Relaxed structures from a DFT study of P on In's site near the interface of pseudomorphic In0.5Ga0.5As on InP(001)

They can include metastable forms and reference structures, such as a clean host or a free molecule. Learned potentials proposed many of the starting structures, and made any amorphous part.

A periodic cell (As56Ga24In71P41, charge -1, net moment 1 μB), relaxed in r2SCAN:
192
Lattice="11.8138 0 0 0 11.8138 0 0 0 35.5036" pbc="T T T"
As 4.375 1.569 0.765
As 10.282 1.569 0.763
As 1.534 4.336 0.763
As 7.441 4.336 0.765
As 4.376 7.476 0.763
As 10.283 7.475 0.766
As 1.534 10.243 0.765
As 7.441 10.243 0.764
Ga 2.952 2.952 2.24
Ga 8.86 2.95 2.239
In 0 5.903 2.206
In 5.905 5.904 2.205
Ga 2.953 8.858 2.24
Ga 8.859 8.858 2.24
In 5.906 11.811 2.206
In 11.812 11.811 2.205
As 1.599 1.458 3.684
As 7.507 1.458 3.685
As 4.302 4.446 3.685
As 10.209 4.443 3.684
As 1.601 7.365 3.684
As 7.506 7.365 3.684
As 4.303 10.352 3.685
As 10.209 10.352 3.685
In 11.81 2.95 5.142
In 5.903 2.95 5.141
In 5.904 8.857 5.141
In 11.81 8.857 5.141
Ga 2.95 5.905 5.167
Ga 8.856 5.903 5.164
Ga 2.949 11.811 5.165
Ga 8.856 11.811 5.167
As 4.312 1.474 6.614
As 10.219 1.473 6.616
As 1.583 4.429 6.615
As 7.49 4.429 6.614
As 4.314 7.381 6.616
As 10.219 7.378 6.612
As 1.582 10.336 6.614
As 7.49 10.335 6.616
Ga 2.946 2.95 8.077
Ga 8.852 2.95 8.078
In 5.902 5.904 8.099
In 11.805 5.903 8.098
Ga 2.946 8.858 8.078
Ga 8.854 8.853 8.076
In 5.897 11.81 8.098
In 11.805 11.808 8.099
As 1.587 1.483 9.545
As 7.493 1.483 9.545
As 4.303 4.418 9.544
As 10.209 4.418 9.546
As 1.587 7.392 9.545
As 7.494 7.392 9.549
As 4.3 10.326 9.549
As 10.211 10.316 9.545
In 11.803 2.948 11.032
In 5.898 2.952 11.032
Ga 2.944 5.905 11.005
Ga 8.852 5.905 11.01
In 5.895 8.859 11.037
In 11.811 8.858 11.039
Ga 2.94 11.811 11.012
Ga 8.846 11.799 11.001
As 10.215 1.438 12.462
As 4.304 1.459 12.477
As 1.582 4.445 12.474
As 7.485 4.449 12.478
As 4.298 7.365 12.478
As 10.22 7.361 12.48
As 1.583 10.353 12.492
As 7.48 10.355 12.482
Ga 8.85 2.929 13.897
Ga 2.941 2.951 13.924
Ga 2.947 8.858 13.943
Ga 8.851 8.856 13.921
In 5.883 0 13.993
In -0.001 5.903 13.988
In 5.894 5.914 13.982
In 11.79 11.803 13.995
As 1.585 1.507 15.411
As 7.485 1.518 15.401
As 4.29 4.404 15.408
As 10.215 4.357 15.376
As 1.579 7.423 15.431
As 7.478 7.431 15.398
As 4.307 10.294 15.437
As 10.17 10.32 15.413
Ga 8.877 5.905 16.764
Ga 2.934 11.809 16.844
In 5.886 2.955 16.917
In 11.812 2.953 16.934
Ga 2.954 5.917 16.853
In 11.729 8.837 16.928
Ga 8.728 11.762 16.876
In 6.013 8.976 16.984
As 4.369 1.351 18.331
As 10.23 1.363 18.297
As 1.541 4.544 18.345
As 7.475 4.53 18.294
As 4.397 7.332 18.293
As 10.14 7.299 18.328
As 1.511 10.406 18.322
As 7.702 10.261 18.489
In 6.014 11.728 19.804
In 2.967 2.951 19.878
In 8.867 2.952 19.884
In 6.002 6 19.873
In 11.748 5.959 19.896
In 2.962 8.855 19.884
In 11.716 11.745 19.9
P 9.5 8.267 20.694
P 4.492 4.468 21.347
P 4.46 10.347 21.342
P 1.433 1.456 21.355
P 7.338 1.506 21.352
P 10.348 4.409 21.386
P 1.457 7.413 21.375
P 7.522 7.504 21.429
P 10.227 10.251 21.477
In 2.963 0.002 22.81
In 2.968 5.925 22.806
In 8.791 0.057 22.861
In 0.011 2.948 22.861
In 5.903 2.972 22.857
In 8.892 5.89 22.886
In 0.012 8.855 22.915
In 5.923 8.936 22.866
P 4.425 1.479 24.323
P 10.343 1.469 24.339
P 1.502 4.442 24.318
P 4.465 7.385 24.306
P 1.521 10.35 24.349
P 7.394 4.413 24.359
P 10.354 7.367 24.385
P 7.39 10.365 24.381
In 5.895 0.021 25.826
In 8.875 2.945 25.826
In 2.96 2.959 25.802
In 0.03 5.895 25.827
In 5.918 5.907 25.805
In 2.992 8.858 25.803
In 8.875 8.859 25.828
In 0.018 11.811 25.807
P 1.484 1.482 27.292
P 7.39 1.477 27.308
P 4.439 4.434 27.29
P 10.354 4.426 27.303
P 1.507 7.385 27.292
P 7.386 7.383 27.298
P 4.441 10.341 27.307
P 10.354 10.344 27.299
In 2.956 0.003 28.771
In 0.011 2.949 28.775
In 5.914 2.961 28.769
In 2.968 5.906 28.774
In 8.871 5.908 28.768
In 0.018 8.858 28.761
In 5.918 8.862 28.775
In 8.87 11.811 28.775
P 4.431 1.487 30.248
P 10.344 7.393 30.245
P 10.339 1.483 30.255
P 1.492 4.422 30.252
P 7.398 4.426 30.251
P 4.435 7.392 30.255
P 1.489 10.329 30.251
P 7.4 10.327 30.256
In 5.912 0.001 31.704
In 2.961 2.952 31.748
In 8.866 2.953 31.747
In 0.007 5.906 31.704
In 5.916 5.907 31.709
In 2.96 8.86 31.747
In 8.872 8.857 31.746
In 0.005 11.81 31.708
P 1.476 1.452 33.206
P 7.382 1.453 33.206
P 4.443 4.454 33.207
P 10.349 4.454 33.206
P 1.475 7.36 33.206
P 7.386 7.36 33.207
P 4.442 10.361 33.206
P 10.349 10.358 33.209
In 0.003 2.951 34.659
In 5.91 2.951 34.661
In 2.957 5.905 34.712
In 8.865 5.904 34.714
In 0.004 8.857 34.662
In 5.911 8.859 34.659
In 2.957 11.812 34.713
In 8.862 11.812 34.712

A periodic cell (As56Ga24In71P41), relaxed in r2SCAN:
192
Lattice="11.8138 0 0 0 11.8138 0 0 0 35.5036" pbc="T T T"
As 4.374 1.571 0.763
As 10.281 1.57 0.764
As 1.533 4.337 0.764
As 7.44 4.338 0.762
As 4.374 7.477 0.763
As 10.281 7.478 0.764
As 1.532 10.244 0.762
As 7.439 10.245 0.765
In 5.907 0 2.206
Ga 2.955 2.951 2.24
Ga 8.861 2.952 2.24
In 0.001 5.906 2.205
In 5.908 5.906 2.205
Ga 2.954 8.858 2.24
Ga 8.861 8.859 2.24
In 0.001 11.813 2.205
As 1.607 1.454 3.687
As 7.514 1.454 3.688
As 4.309 4.442 3.687
As 10.217 4.442 3.687
As 1.607 7.36 3.688
As 7.514 7.361 3.687
As 4.31 10.348 3.687
As 10.216 10.348 3.687
In 0.006 2.947 5.142
In 5.912 2.947 5.141
In 0.004 8.853 5.142
In 5.914 8.854 5.142
Ga 2.96 5.899 5.168
Ga 8.867 5.899 5.167
Ga 2.959 11.806 5.167
Ga 8.867 11.805 5.169
As 4.328 1.465 6.621
As 10.236 1.465 6.621
As 1.599 4.417 6.623
As 7.505 4.418 6.619
As 4.329 7.372 6.621
As 10.235 7.371 6.622
As 1.598 10.325 6.619
As 7.508 10.322 6.625
Ga 2.964 2.939 8.084
Ga 8.871 2.941 8.079
In 0.011 5.893 8.102
In 5.919 5.894 8.099
Ga 2.963 8.847 8.079
Ga 8.873 8.842 8.088
In 0.011 11.8 8.099
In 5.917 11.8 8.097
As 1.611 1.464 9.559
As 7.518 1.468 9.551
As 4.328 4.404 9.556
As 10.231 4.403 9.556
As 1.613 7.375 9.555
As 7.518 7.368 9.562
As 4.324 10.31 9.552
As 10.238 10.308 9.56
In 0.011 2.931 11.035
In 5.925 2.934 11.034
Ga 2.972 5.89 11.013
Ga 8.878 5.881 11.024
In 0.023 8.84 11.044
In 5.916 8.839 11.033
Ga 2.971 11.791 11.016
Ga 8.875 11.794 11.008
As 4.339 1.437 12.489
As 10.242 1.427 12.49
As 1.609 4.423 12.479
As 7.519 4.407 12.502
As 4.336 7.345 12.496
As 10.239 7.35 12.492
As 1.626 10.325 12.503
As 7.506 10.338 12.479
Ga 2.973 2.932 13.918
Ga 8.883 2.904 13.948
Ga 8.866 8.851 13.921
In 0.024 5.882 13.979
In 5.935 5.886 13.986
Ga 2.988 8.834 13.96
In 0.021 11.781 13.987
In 5.925 11.789 13.992
As 1.63 1.477 15.409
As 4.332 4.37 15.409
As 10.242 4.365 15.406
As 1.609 7.393 15.427
As 7.562 7.37 15.411
As 10.258 10.25 15.417
As 7.529 1.442 15.464
As 4.366 10.275 15.467
Ga 2.961 5.872 16.825
In 0.037 2.936 16.901
In 5.925 2.935 16.927
Ga 9.004 5.939 16.872
In 5.977 8.775 16.947
Ga 8.945 11.75 16.867
Ga 2.961 11.784 16.853
In 11.74 8.71 16.979
As 4.35 1.38 18.334
As 10.263 1.404 18.332
As 1.528 4.546 18.328
As 7.487 4.544 18.286
As 4.334 7.287 18.33
As 1.508 10.387 18.287
As 10.027 7.454 18.47
As 7.521 10.357 18.47
In 11.708 5.996 19.794
In 2.941 2.978 19.886
In 8.835 2.98 19.898
In 5.964 5.958 19.86
In 2.927 8.881 19.894
In 11.776 11.774 19.869
In 5.889 0.017 19.955
P 8.127 9.649 20.689
P 10.368 4.431 21.343
P 1.428 7.388 21.335
P 7.481 7.575 21.312
P 10.186 10.264 21.342
P 1.423 1.48 21.363
P 7.357 1.531 21.398
P 4.465 4.472 21.361
P 4.409 10.327 21.395
In 2.922 0.015 22.836
In 2.93 5.93 22.812
In 8.923 5.947 22.792
In 11.769 8.806 22.839
In 8.829 0.053 22.888
In 5.888 2.996 22.878
In 11.804 2.974 22.861
In 5.887 8.883 22.898
P 4.402 1.494 24.322
P 10.324 1.52 24.349
P 1.475 4.454 24.32
P 7.382 4.516 24.288
P 4.389 7.392 24.329
P 1.407 10.357 24.287
P 10.311 7.395 24.363
P 7.363 10.372 24.363
In 5.877 0.033 25.822
In 11.789 0.022 25.813
In 2.938 2.973 25.809
In 8.835 3.015 25.794
In 5.886 5.937 25.806
In 11.811 5.915 25.815
In 2.906 8.889 25.784
In 8.832 8.891 25.833
P 1.461 1.492 27.284
P 7.367 1.518 27.273
P 4.421 4.449 27.282
P 10.324 4.456 27.291
P 1.461 7.404 27.285
P 7.36 7.4 27.294
P 4.393 10.356 27.273
P 10.325 10.359 27.296
In 2.934 0.018 28.771
In 8.84 0.032 28.76
In 5.893 2.976 28.769
In 11.797 2.967 28.764
In 2.943 5.927 28.764
In 8.845 5.928 28.774
In 5.878 8.883 28.759
In 11.8 8.877 28.771
P 4.413 1.499 30.241
P 10.319 1.5 30.244
P 1.472 4.437 30.236
P 7.379 4.437 30.247
P 4.412 7.407 30.244
P 10.32 7.408 30.247
P 1.47 10.342 30.247
P 7.371 10.35 30.231
In 5.895 0.014 31.703
In 11.801 0.012 31.705
In 2.942 2.967 31.741
In 8.85 2.967 31.747
In 5.896 5.922 31.705
In 11.805 5.918 31.702
In 2.942 8.873 31.747
In 8.844 8.88 31.738
P 1.464 1.462 33.2
P 7.37 1.461 33.202
P 4.429 4.462 33.2
P 10.338 4.462 33.202
P 1.464 7.367 33.203
P 7.371 7.372 33.2
P 4.43 10.369 33.202
P 10.333 10.369 33.201
In 2.947 0.007 34.711
In 8.853 0.007 34.713
In 5.9 2.961 34.658
In 11.808 2.96 34.659
In 2.947 5.913 34.712
In 8.854 5.916 34.71
In 5.901 8.868 34.66
In 11.806 8.867 34.657

A periodic cell (As56Ga24In71P41), relaxed in r2SCAN:
192
Lattice="11.8138 0 0 0 11.8138 0 0 0 35.5036" pbc="T T T"
As 4.369 1.566 0.764
As 10.275 1.565 0.762
As 1.528 4.332 0.764
As 7.434 4.332 0.763
As 4.369 7.472 0.763
As 10.275 7.473 0.763
As 1.527 10.239 0.763
As 7.434 10.239 0.764
In -0.001 0 2.203
In 5.906 0 2.203
Ga 2.952 2.953 2.239
Ga 8.859 2.953 2.238
In 5.906 5.907 2.204
In 11.813 5.907 2.203
Ga 2.952 8.859 2.238
Ga 8.859 8.86 2.238
As 1.602 1.46 3.688
As 7.509 1.46 3.688
As 4.304 4.448 3.688
As 10.211 4.449 3.688
As 1.602 7.366 3.687
As 7.509 7.367 3.688
As 4.305 10.355 3.688
As 10.212 10.355 3.687
In 0.004 2.959 5.14
In 5.91 2.958 5.139
In 0.005 8.865 5.138
In 5.912 8.866 5.141
Ga 2.958 0.004 5.167
Ga 8.865 0.005 5.166
Ga 2.957 5.91 5.167
Ga 8.864 5.912 5.168
As 4.324 1.483 6.623
As 10.231 1.483 6.621
As 1.594 4.434 6.624
As 7.5 4.435 6.621
As 4.324 7.389 6.621
As 10.231 7.392 6.622
As 1.594 10.341 6.621
As 7.503 10.342 6.624
In 0.009 0.009 8.097
In 5.918 0.01 8.099
Ga 2.963 2.962 8.083
Ga 8.869 2.964 8.079
In 0.009 5.918 8.099
In 5.915 5.915 8.099
Ga 2.963 8.869 8.079
Ga 8.875 8.874 8.085
As 1.607 1.492 9.557
As 7.516 1.497 9.557
As 4.321 4.431 9.561
As 10.226 4.433 9.556
As 1.607 7.402 9.557
As 7.515 7.402 9.553
As 4.321 10.338 9.556
As 10.234 10.345 9.567
Ga 2.969 0.012 11.014
Ga 8.879 0.025 11.022
In 0.013 2.966 11.03
In 5.923 2.966 11.037
Ga 2.964 5.92 11.017
Ga 8.874 5.924 11.012
In 0.026 8.879 11.042
In 5.925 8.874 11.029
As 4.332 1.472 12.492
As 10.242 1.492 12.508
As 1.599 4.457 12.491
As 7.509 4.467 12.492
As 4.339 7.38 12.488
As 10.242 7.385 12.486
As 1.623 10.367 12.507
As 7.511 10.372 12.485
Ga 2.967 2.966 13.927
Ga 8.883 3.004 13.946
Ga 3.007 8.881 13.943
Ga 8.888 8.89 13.917
In 0.025 0.022 13.991
In 5.93 0.018 13.989
In 0.017 5.927 13.988
In 5.909 5.911 13.995
As 1.628 1.526 15.432
As 7.52 1.546 15.414
As 4.311 4.401 15.435
As 1.646 7.42 15.407
As 7.52 7.44 15.401
As 10.235 10.322 15.416
As 10.221 4.468 15.465
As 4.374 10.313 15.462
Ga 8.879 0.041 16.829
Ga 2.994 0.013 16.856
In 0.015 2.982 16.919
In 5.926 2.974 16.939
Ga 2.969 5.921 16.866
Ga 8.804 5.959 16.894
In 0.048 8.872 16.898
In 5.948 8.812 16.98
As 10.292 1.404 18.328
As 1.573 10.457 18.328
As 4.42 1.354 18.356
As 1.513 4.577 18.355
As 7.42 4.57 18.376
As 4.392 7.25 18.382
As 10.236 7.423 18.418
As 7.573 10.408 18.402
P 9.691 9.646 19.113
In 0.035 0.034 19.937
In 2.967 2.968 19.882
In 8.873 2.978 19.873
In 2.975 8.873 19.877
In 11.777 5.93 20.017
In 5.921 11.772 20.022
In 5.978 5.984 20.078
P 10.244 10.237 21.207
P 7.534 7.562 21.257
P 1.489 1.519 21.399
P 7.374 1.528 21.384
P 4.437 4.41 21.392
P 10.302 4.418 21.424
P 1.497 7.408 21.389
P 4.442 10.271 21.432
In 8.731 5.96 22.794
In 5.961 8.726 22.837
In 11.742 8.786 22.831
In 2.943 11.791 22.849
In 8.774 11.753 22.805
In 5.878 2.949 22.905
In 11.789 2.946 22.887
In 2.949 5.881 22.867
P 4.404 1.447 24.347
P 10.3 1.404 24.282
P 1.457 4.421 24.346
P 7.371 4.425 24.343
P 10.281 7.342 24.326
P 4.409 7.359 24.346
P 1.406 10.318 24.278
P 7.346 10.299 24.331
In 2.933 2.938 25.82
In 8.841 2.913 25.782
In 5.884 5.885 25.822
In 11.782 5.897 25.81
In 2.905 8.846 25.779
In 8.847 8.852 25.81
In 5.89 11.786 25.814
In 11.785 11.79 25.801
P 1.448 1.453 27.279
P 7.366 1.454 27.284
P 4.41 4.411 27.299
P 10.313 4.398 27.27
P 1.45 7.371 27.283
P 7.366 7.37 27.286
P 4.391 10.314 27.271
P 10.321 10.323 27.294
In 5.895 2.935 28.765
In 11.794 2.938 28.76
In 2.932 5.898 28.765
In 8.843 5.885 28.756
In 5.88 8.846 28.754
In 11.797 8.847 28.769
In 2.933 11.797 28.762
In 8.843 11.8 28.77
P 4.407 1.468 30.239
P 10.316 1.472 30.245
P 1.463 4.408 30.239
P 7.375 4.407 30.242
P 4.407 7.38 30.242
P 10.314 7.372 30.238
P 1.466 10.316 30.246
P 7.366 10.313 30.237
In 2.941 2.943 31.738
In 8.849 2.944 31.744
In 5.895 5.897 31.698
In 11.8 5.896 31.701
In 8.844 8.847 31.735
In 2.942 8.851 31.744
In 5.893 11.803 31.701
In 11.802 11.805 31.703
P 1.46 1.445 33.202
P 7.365 1.443 33.201
P 4.425 4.444 33.199
P 10.332 4.445 33.203
P 1.459 7.35 33.201
P 7.366 7.35 33.201
P 10.329 10.348 33.197
P 4.426 10.351 33.203
In 5.9 2.949 34.655
In 11.808 2.949 34.657
In 2.947 5.901 34.708
In 8.853 5.902 34.709
In 5.901 8.855 34.657
In 11.806 8.855 34.655
In 2.947 11.809 34.71
In 8.853 11.807 34.707

A periodic cell (As56Ga24In71P41), relaxed in r2SCAN:
192
Lattice="11.8138 0 0 0 11.8138 0 0 0 35.5036" pbc="T T T"
As 4.379 1.575 0.765
As 10.287 1.575 0.764
As 1.538 4.342 0.764
As 7.445 4.343 0.763
As 4.38 7.483 0.763
As 10.286 7.482 0.764
As 1.538 10.25 0.763
As 7.445 10.249 0.764
In 0 0 2.204
In 5.907 0 2.203
Ga 2.954 2.954 2.239
Ga 8.861 2.954 2.238
In -0.001 5.907 2.204
In 5.906 5.907 2.203
Ga 2.953 8.861 2.238
Ga 8.86 8.861 2.239
As 1.601 1.459 3.688
As 7.507 1.458 3.688
As 4.303 4.447 3.689
As 10.21 4.447 3.688
As 1.6 7.366 3.688
As 7.507 7.365 3.688
As 4.303 10.354 3.688
As 10.21 10.353 3.689
In 5.9 2.947 5.141
In 11.807 2.948 5.14
In 5.899 8.854 5.139
In 11.805 8.854 5.142
Ga 2.946 5.902 5.168
Ga 8.853 5.901 5.167
Ga 2.947 11.81 5.168
Ga 8.854 11.808 5.168
As 4.31 1.471 6.625
As 10.218 1.471 6.622
As 1.579 4.423 6.623
As 7.487 4.422 6.622
As 4.31 7.379 6.622
As 10.214 7.377 6.625
As 1.58 10.331 6.622
As 7.486 10.328 6.623
Ga 2.94 2.944 8.084
Ga 8.848 2.942 8.081
In 5.894 5.896 8.098
In 11.799 5.896 8.1
Ga 8.842 8.846 8.086
Ga 2.94 8.851 8.081
In 5.895 11.801 8.1
In 11.802 11.804 8.1
As 1.582 1.474 9.562
As 7.49 1.472 9.557
As 4.296 4.413 9.558
As 10.201 4.409 9.559
As 1.581 7.381 9.556
As 7.483 7.374 9.568
As 4.296 10.317 9.558
As 10.201 10.317 9.554
In 5.89 2.94 11.031
In 11.794 2.94 11.038
Ga 2.934 5.894 11.015
Ga 8.838 5.881 11.023
In 5.877 8.84 11.043
In 11.791 8.846 11.03
Ga 2.939 11.799 11.018
Ga 8.843 11.795 11.014
As 4.304 1.449 12.492
As 10.207 1.439 12.494
As 1.571 4.434 12.493
As 7.475 4.414 12.508
As 10.205 7.348 12.486
As 4.28 7.352 12.508
As 1.564 10.34 12.489
As 7.474 10.335 12.488
Ga 2.936 2.941 13.928
Ga 8.835 2.903 13.947
Ga 2.897 8.839 13.944
Ga 8.829 8.83 13.918
In 5.879 5.885 13.992
In 11.788 5.888 13.99
In 5.887 11.793 13.989
In 11.809 11.81 13.996
As 1.593 1.506 15.436
As 4.276 4.381 15.433
As 10.197 4.361 15.415
As 7.483 7.398 15.417
As 4.258 10.3 15.408
As 10.198 10.28 15.402
As 7.496 1.44 15.466
As 1.53 7.408 15.463
Ga 8.84 5.867 16.83
In 5.89 2.926 16.92
In 11.793 2.935 16.94
Ga 2.912 5.896 16.857
In 5.856 8.849 16.898
Ga 2.936 11.801 16.867
Ga 8.914 11.762 16.895
In 11.771 8.91 16.981
As 7.427 4.504 18.329
As 4.332 7.265 18.329
As 4.393 1.331 18.356
As 10.299 1.338 18.376
As 1.486 4.554 18.357
As 10.147 7.313 18.403
As 7.482 10.3 18.418
As 1.513 10.472 18.383
P 8.029 8.077 19.114
In 2.94 2.941 19.883
In 8.849 2.932 19.874
In 5.872 5.877 19.938
In 2.932 8.851 19.878
In 11.8 5.952 20.023
In 5.944 11.794 20.017
In 11.743 11.739 20.079
P 7.477 7.487 21.208
P 10.186 10.161 21.258
P 1.47 1.5 21.392
P 7.419 1.493 21.425
P 4.418 4.391 21.4
P 10.348 4.382 21.385
P 1.466 7.454 21.433
P 4.41 10.317 21.39
In 8.949 5.972 22.805
In 5.98 8.94 22.831
In 11.761 8.999 22.837
In 8.992 11.765 22.794
In 2.96 0.031 22.867
In 0.031 2.962 22.905
In 5.934 2.966 22.887
In 2.966 5.934 22.85
P 4.452 1.49 24.347
P 10.352 1.486 24.343
P 1.505 4.464 24.348
P 7.423 4.508 24.282
P 4.503 7.408 24.278
P 10.377 7.426 24.331
P 1.5 10.366 24.346
P 7.442 10.383 24.326
In 0.026 0.027 25.823
In 5.941 0.015 25.81
In 2.977 2.974 25.821
In 8.883 2.999 25.782
In 0.02 5.939 25.814
In 5.939 5.935 25.801
In 3.004 8.88 25.779
In 8.876 8.873 25.81
P 1.5 1.5 27.299
P 7.41 1.514 27.27
P 4.462 4.459 27.28
P 10.357 4.457 27.284
P 1.519 7.411 27.271
P 7.402 7.402 27.294
P 4.46 10.354 27.283
P 10.357 10.355 27.286
In 2.977 0.013 28.766
In 8.88 0.026 28.756
In 0.015 2.976 28.766
In 5.929 2.973 28.76
In 2.976 5.928 28.762
In 8.88 5.925 28.77
In 0.029 8.879 28.754
In 5.926 8.878 28.769
P 4.446 1.503 30.239
P 10.348 1.504 30.243
P 1.502 4.443 30.239
P 7.407 4.438 30.245
P 4.443 7.409 30.246
P 10.357 7.411 30.237
P 1.502 10.345 30.242
P 7.409 10.353 30.238
In 0.014 0.012 31.699
In 5.922 0.014 31.701
In 2.967 2.966 31.738
In 8.873 2.965 31.744
In 0.015 5.921 31.701
In 5.92 5.919 31.703
In 2.966 8.872 31.744
In 8.878 8.877 31.735
P 1.483 1.466 33.199
P 7.39 1.465 33.204
P 4.448 4.464 33.202
P 10.357 4.466 33.201
P 1.483 7.372 33.204
P 7.393 7.375 33.197
P 4.449 10.373 33.202
P 10.356 10.373 33.201
In 2.96 0.007 34.709
In 8.868 0.006 34.71
In 0.007 2.959 34.656
In 5.913 2.96 34.658
In 2.96 5.913 34.71
In 8.867 5.915 34.708
In 0.006 8.867 34.657
In 5.915 8.867 34.655

A periodic cell (As56Ga24In71P41), relaxed in r2SCAN:
192
Lattice="11.8138 0 0 0 11.8138 0 0 0 35.5036" pbc="T T T"
As 4.372 1.571 0.765
As 10.28 1.57 0.764
As 1.532 4.337 0.765
As 7.438 4.338 0.764
As 4.373 7.478 0.764
As 10.28 7.478 0.765
As 1.531 10.244 0.764
As 7.438 10.244 0.765
In 5.905 0.001 2.205
In 11.812 0.001 2.205
Ga 2.952 2.954 2.24
Ga 8.859 2.954 2.238
In -0.001 5.908 2.205
In 5.906 5.908 2.205
Ga 2.952 8.861 2.238
Ga 8.859 8.861 2.24
As 1.601 1.46 3.686
As 7.508 1.461 3.685
As 4.303 4.449 3.686
As 10.21 4.448 3.685
As 1.601 7.368 3.685
As 7.508 7.367 3.687
As 4.303 10.355 3.685
As 10.21 10.355 3.686
In 5.906 2.955 5.138
In 11.812 2.955 5.138
In -0.001 8.862 5.138
In 5.905 8.863 5.138
Ga 2.952 0.001 5.165
Ga 8.859 0.003 5.165
Ga 2.953 5.909 5.165
Ga 8.86 5.908 5.165
As 4.318 1.479 6.616
As 10.224 1.479 6.617
As 1.587 4.432 6.616
As 7.495 4.431 6.618
As 4.317 7.386 6.617
As 10.225 7.385 6.617
As 1.587 10.338 6.618
As 7.493 10.34 6.616
In 5.905 0.003 8.095
In 11.812 0.002 8.094
Ga 2.953 2.956 8.074
Ga 8.86 2.955 8.077
In 0 5.909 8.095
In 5.906 5.909 8.094
Ga 2.953 8.862 8.077
Ga 8.859 8.863 8.072
As 1.595 1.488 9.548
As 4.309 4.424 9.548
As 7.502 7.398 9.546
As 10.216 10.328 9.546
As 7.502 1.487 9.55
As 10.217 4.424 9.55
As 1.597 7.393 9.551
As 4.308 10.331 9.551
Ga 2.95 0.003 11.007
Ga 8.86 -0.001 11.004
In 5.907 2.958 11.027
In 11.813 2.953 11.027
Ga 2.955 5.908 11.008
Ga 8.86 5.914 11.002
In 0 8.863 11.027
In 5.904 8.862 11.029
As 4.316 1.463 12.481
As 10.224 1.456 12.479
As 1.588 4.449 12.481
As 7.494 4.459 12.477
As 4.316 7.369 12.487
As 10.227 7.368 12.483
As 1.586 10.357 12.484
As 7.493 10.356 12.484
Ga 2.952 2.956 13.917
Ga 8.859 2.959 13.904
Ga 2.949 8.863 13.925
Ga 8.86 8.862 13.916
In 5.902 0.003 13.984
In 0.004 5.908 13.985
In 5.911 5.915 13.986
In 11.807 11.811 13.985
As 1.599 1.509 15.411
As 7.502 1.524 15.403
As 4.305 4.403 15.411
As 10.216 4.392 15.409
As 1.593 7.424 15.427
As 7.515 7.424 15.421
As 4.307 10.303 15.421
As 10.203 10.302 15.42
Ga 2.948 0 16.839
Ga 8.838 0.003 16.834
Ga 2.955 5.911 16.84
Ga 8.873 5.911 16.841
In 0.001 2.952 16.916
In 5.902 2.958 16.914
In 11.78 8.846 16.941
In 5.932 8.883 16.934
As 4.366 1.371 18.327
As 10.261 1.371 18.326
As 1.536 4.54 18.328
As 7.459 4.532 18.328
As 4.377 7.294 18.33
As 1.532 10.428 18.331
As 10.228 7.294 18.397
As 7.486 10.433 18.379
In 2.952 2.955 19.876
In 8.861 2.951 19.887
In 11.81 5.909 19.942
In 5.965 5.96 19.928
In 2.954 8.86 19.884
In 5.911 11.811 19.932
In 11.754 11.757 19.929
P 8.861 8.858 19.955
P 1.445 1.468 21.368
P 7.372 1.504 21.388
P 4.464 4.435 21.368
P 10.351 4.396 21.39
P 1.474 7.405 21.389
P 7.507 7.506 21.363
P 10.224 10.202 21.364
P 4.439 10.313 21.385
In 2.966 5.906 22.841
In 2.945 11.81 22.839
In 8.829 11.803 22.848
In 0.007 2.935 22.884
In 5.903 2.965 22.883
In 8.895 5.908 22.852
In 11.795 8.832 22.884
In 5.934 8.885 22.877
P 4.42 1.47 24.331
P 10.328 1.452 24.329
P 1.488 4.433 24.332
P 7.393 4.448 24.331
P 4.447 7.381 24.32
P 1.466 10.338 24.323
P 10.336 7.369 24.369
P 7.387 10.348 24.367
In 5.895 0.01 25.828
In 2.954 2.951 25.818
In 8.861 2.95 25.807
In 0.014 5.893 25.83
In 5.91 5.909 25.817
In 2.957 8.858 25.798
In 8.861 8.858 25.838
In 11.812 11.807 25.817
P 1.473 1.473 27.291
P 7.383 1.481 27.293
P 4.434 4.431 27.29
P 10.338 4.421 27.293
P 1.487 7.384 27.289
P 7.379 7.38 27.301
P 4.423 10.334 27.291
P 10.342 10.337 27.301
In 8.858 0.002 28.775
In 0 2.948 28.774
In 5.907 2.956 28.773
In 2.957 5.905 28.774
In 8.863 5.902 28.775
In 0.006 8.856 28.773
In 5.902 8.861 28.773
In 2.95 11.812 28.774
P 4.423 1.484 30.246
P 1.482 4.421 30.246
P 10.334 7.389 30.246
P 7.386 10.329 30.247
P 10.33 1.483 30.251
P 7.389 4.421 30.25
P 4.424 7.391 30.251
P 1.482 10.327 30.25
In 5.905 0.001 31.708
In 2.953 2.953 31.747
In 0.001 5.905 31.707
In 5.907 5.907 31.709
In 8.86 8.86 31.744
In 11.812 11.812 31.709
In 8.86 2.953 31.751
In 2.953 8.86 31.751
P 1.47 1.453 33.204
P 7.376 1.453 33.206
P 4.435 4.454 33.205
P 10.343 4.454 33.206
P 1.469 7.359 33.206
P 7.378 7.361 33.204
P 4.436 10.361 33.206
P 10.341 10.359 33.205
In 2.952 0.001 34.714
In 8.859 -0.001 34.714
In 0 2.953 34.661
In 5.905 2.954 34.661
In 2.953 5.907 34.714
In 8.86 5.908 34.714
In 5.907 8.861 34.66
In 11.812 8.86 34.661
